Computed values

| Crystal | Case | Theory | Remark | log10 prefactor (s⁻¹, incl. ZPE term, 25 °C) | log₁₀ of the elementary-step rate constant in s⁻¹ once the molecule has reached the bond, at 400 °C | Base-10 logarithm of the per-bond reaction rate in s⁻¹ under equilibrium with the gas phase (p = 1 bar, T = 400 °C) | log10 prefactor (s⁻¹, incl. ZPE term, 400 °C) | log₁₀ of the elementary-step rate constant in s⁻¹ once the molecule has reached the bond, at 900 °C | Base-10 logarithm of the per-bond reaction rate in s⁻¹ under equilibrium with the gas phase (p = 1 bar, T = 900 °C) |
|---|---|---|---|---|---|---|---|---|---|
| amorphous GeSe | reaction Ge-Ge + CH3OH → Ge-OCH3 + H-Ge of one molecule with one Ge-Ge bond, at one 2.55 Å bond picked for a low transition state, with the attacked Ge bonded to 1 Se and 3 Ge, and the leaving Ge to 3 Se and 1 Ge at angles of 110°, 110° and 127° to the bond | transition-state theory on r²SCAN+rVV10 | not checked against measurements; a learned potential made the glass; other bonds change too; the highest of 2 saddles; a higher saddle may lie on the way; no tunnelling or back reaction | 15.1 | 9.0 | -5.1 | 13.8 | 10.7 | -1.2 |